SnGe₅ (0 1 0) surface (Imm2), 6.2 Å film, hydrogen-capped / PBE+D3(BJ) (remark: doubtful: it includes the strain energy of another functional's geometry) / surface formation energy with respect to the bulk and H₂ molecules: 0.502 J/m²
SiGe (1 0 0) surface (Iba2), 6.8 Å film, hydrogen-capped / rev-vdW-DF2 (remark: doubtful: it includes the strain energy of another functional's geometry) / surface formation energy with respect to the bulk and H₂ molecules: 0.364 J/m²
SnSiGe₂ (112̄0) surface (P3m1), 4.1 Å film, hydrogen-capped / DFT-r2SCAN (remark: doubtful: it includes the strain energy of another functional's geometry) / surface formation energy with respect to the bulk and H₂ molecules: 0.280 J/m²
diamond-cubic Ge (0 0 1) surface, 7.1 Å film, hydrogen-capped / DFT (LDA) / surface formation energy with respect to the bulk and H₂ molecules: 0.273 J/m²
2H-SiC (P63mc), (10-10) surface, 10.7 Å film, hydrogen-capped / PBE+D3 (remark: doubtful: it includes the strain energy of another functional's geometry) / surface formation energy with respect to the bulk and H₂ molecules: 0.107 J/m²
alpha-Sn (1 1 1) surface, 11.5 Å film, hydrogen-capped / DFT-PBE / surface formation energy with respect to the bulk and H₂ molecules: 0.388 J/m²
Si₃Ge₂Sn (112̄0) surface (P3m1), 6.1 Å film, hydrogen-capped / MACE-MPA-0 (machine-learned potential) / surface formation energy with respect to the bulk and H₂ molecules: 0.143 J/m²
SnGe (0001) surface (R3̄m), 14.4 Å film, hydrogen-capped / PET-OMat-S (machine-learned potential) / surface formation energy with respect to the bulk and H₂ molecules: 0.360 J/m²
Sn₃Si (112̄0) surface (P3m1), 4.4 Å film, hydrogen-capped / DFT-PBEsol / surface formation energy with respect to the bulk and H₂ molecules: 0.322 J/m²
Ge₅Si (0 1 0) surface (Imm2), 6.1 Å film, hydrogen-capped / PW91 (remark: doubtful: it includes the strain energy of another functional's geometry) / surface formation energy with respect to the bulk and H₂ molecules: 0.351 J/m²
Si-I (1 1 1) surface, 18.8 Å film, hydrogen-capped / revPBE (remark: doubtful: it includes the strain energy of another functional's geometry) / surface formation energy with respect to the bulk and H₂ molecules: 0.126 J/m²
SnSi₃ (1 0 0) surface (P2/m), 22.8 Å film, hydrogen-capped / DFT-PBEsol / surface formation energy with respect to the bulk and H₂ molecules: 0.262 J/m²
C (Fd-3m), (110) surface, 5.1 Å film, hydrogen-capped / rSCAN (remark: doubtful: it includes the strain energy of another functional's geometry) / surface formation energy with respect to the bulk and H₂ molecules: -0.900 J/m²
SnSi₂Ge₃ (0 1 0) surface (Imm2), 6.1 Å film, hydrogen-capped / AM05 (remark: doubtful: it includes the strain energy of another functional's geometry) / surface formation energy with respect to the bulk and H₂ molecules: 0.169 J/m²
SnGeSi (1 0 0) surface (C2/m), 6.2 Å film, hydrogen-capped / PET-OMAD-S (machine-learned potential) / surface formation energy with respect to the bulk and H₂ molecules: 0.417 J/m²
SnSi₂ (1 0 1) surface (I4₁/amd), 8.0 Å film, hydrogen-capped / PET-OMat-S (machine-learned potential) / surface formation energy with respect to the bulk and H₂ molecules: 0.121 J/m²
SnGeSi4 (Imm2), (010) surface, 12.0 Å film, hydrogen-capped / WC (remark: doubtful: it includes the strain energy of another functional's geometry) / surface formation energy with respect to the bulk and H₂ molecules: 0.201 J/m²
Ge₃Si (112̄0) surface (P3m1), 5.9 Å film, hydrogen-capped / DFT (LDA) (remark: doubtful: it includes the strain energy of another functional's geometry) / surface formation energy with respect to the bulk and H₂ molecules: 0.128 J/m²